crystal; space group; case; method; remark; result; measured
ULi₄O₅(110) surface; I4/m; -; r2SCAN+rVV10; about 0.6 eV less on a face of like energy; "χ (semilocal DFT) 3.40 eV; VBM depth below vacuum (semi-local functional) 5.75 eV"; -
Ir₄ThCsGe₄; P4/nmm; -; DFT (PBEsol); -; computed bandgap 0.00 eV; -
Ti₄Sb₂S₁₁; P3; -; r2SCAN+rVV10; -; V/N 23.8 A^3/atom; -
Heusler SnTiPd₂(211) surface; Fm-3m; -; r2SCAN meta-GGA; -; electron work function 4.31 eV; -
MgAgIn; F-43m; -; r2SCAN meta-GGA; -; "shear modulus of elasticity 17 GPa; Young's modulus of elasticity 47 GPa"; -
PbCs; I4₁/acd; -; HSE06 hybrid DFT; -; "computed Eg (direct) 0.76 eV; bandgap calculated with spin–orbit coupling (SOC) 0.69 eV"; -
TiGaF₇; Imma; -; HSE06 hybrid DFT; -; computed bandgap 6.46 eV; -
Ba23Sr6CuO30; P1; -; PBE0; the magnetic order is undecided; "highest magnetic moment on any atom 0.66 μ_B; magnetization 0.01 T"; -
Nb4CoGa; P4/mcc; (201) surface, no spin; r2SCAN meta-GGA; -; surface energy 2.58 J m-2; -
NiCo₃Si₈; Pm-3m; -; DFT-LDA; -; V/N 12.3 A^3/atom; -
Zn₂Ir₃Nb; R-3m; non-spin-polarized; r2SCAN meta-GGA; -; "density ρ 15.19 g cm⁻³; cohesive energy 5.58 eV/atom; DOS at the Fermi level 0.219 per eV per atom"; -
ordered Tl₄Al₂SiTe₁.₅Se₅.₅; P1; -; HSE06 hybrid DFT; -; computed bandgap 1.87 eV; -
Zr₂₆Lu₆C₃₁; Pm-3m; -; r2SCAN meta-GGA; -; "density ρ 7.41 g cm⁻³; decomposition energy (negative if stable) 18 meV/atom; cohesive energy 7.40 eV/atom; DOS at the Fermi level 0.21 per eV per atom"; -
CaBa₂O₂Br₂; I4/mmm; -; r2SCAN meta-GGA; -; B0 47 GPa; -
Pb3Pt2Sn5O20; Cmmm; -; HSEsol; -; "computed Eg (direct) 1.78 eV; bandgap calculated with spin–orbit coupling (SOC) 1.66 eV; density ρ 8.89 g cm⁻³; decomposition energy (negative if stable) 34 meV/atom"; -
Be₃BaO₄; P6₃22; -; r2SCAN meta-GGA; -; magnetization M 0.00 μB per atom; -
Sn₅Mg₂Se₁₂; P2/m; -; r2SCAN+rVV10; -; formation energy from the elements -0.63 eV/atom; -
Al₂Li₂GeTe₆; C2; -; r2SCAN meta-GGA; -; electronic dielectric permittivity εel (r2SCAN meta-GGA) 7.25; -
ThP₂O₇; P2₁; -; r2SCAN meta-GGA; -; "density ρ 3.76 g cm⁻³; decomposition energy (negative if stable) 25 meV/atom; cohesive energy 6.22 eV/atom"; ThP2O7 (α, cubic, Pa-3): density = 4.06 g/cm³ (powder)
Cu₂LaKSb₂S₆; Pmn2₁; -; r2SCAN+rVV10; -; formation energy from the elements -0.94 eV/atom; -
ZrY₅N₆; P6₃/mmc; -; r2SCAN meta-GGA; the magnetic order is undecided; magnetization M 0.00 μB per atom; -
ScY₂Si₂; Pnma; -; r2SCAN meta-GGA; -; computed bandgap 0.00 eV; -
MoSi₂N₄; P6₃/mmc; -; r2SCAN meta-GGA; -; magnetization M 0.00 μB per atom; -
W₂Sr₃O₉(113) surface; C2/c; -; r2SCAN meta-GGA; -; ionization potential 6.90 eV; -